When vacancy-assisted molybdenum migration in cubic AuAl2 (Fm-3m) (at an Al lattice site with a paired Al vacancy, rich limits bounded by the pure elements or by spontaneously forming vacancies, no competing compounds included) is calculated with PBEsol on r2SCAN geometries (remark: the same calculation in r2SCAN missed its lab check; may not be converged with the cell's size; a moment differs between the k-meshes; diffusion in real samples may be far faster), the activation energy of diffusion with equilibrium vacancies (Au-rich) is 2.46 eV and the activation energy of diffusion with equilibrium vacancies (Al-rich) is 3.13 eV. We ran r2SCAN on vacancy-assisted scandium migration in hexagonal TaN (P-6m2) (at a Ta lattice site with a paired Ta vacancy, rich limits bounded by the pure elements or by spontaneously forming vacancies, no competing compounds included) (remark: this method missed its lab check; diffusion in real samples may be far faster) and found that its activation energy of diffusion with equilibrium vacancies (Ta-rich) is 6.96 eV and its activation energy of diffusion with equilibrium vacancies (N-rich) is 4.30 eV. When vacancy-assisted scandium migration in cubic NiSi2 (Fm-3m) (solute Sc substituted for Ni plus an Ni vacancy as the starting pair, whose minimum-energy configuration has Sc on the Si site, rich conditions bounded by the pure elements or by vacancies forming spontaneously, ignoring competing phases) is calculated with RPBE on r2SCAN geometries (remark: the same calculation in r2SCAN missed its lab check; an upper bound; diffusion in real samples may be far faster), the activation energy of diffusion with equilibrium vacancies (Ni-rich) is 3.58 eV and the activation energy of diffusion with equilibrium vacancies (Si-rich) is 2.64 eV. We ran optB86b-vdW on r2SCAN geometries on vacancy-assisted bismuth migration in hexagonal VN (P-6m2) (at a N lattice site with a paired N vacancy, rich limits bounded by the pure elements or by spontaneously forming vacancies, no competing compounds included) (remark: the same calculation in r2SCAN missed its lab check; a structure wasn't relaxed in its final electronic state; an upper bound; diffusion in real samples may be far faster) and found that its activation energy of diffusion with equilibrium vacancies (V-rich) is 4.42 eV and its activation energy of diffusion with equilibrium vacancies (N-rich) is 7.16 eV.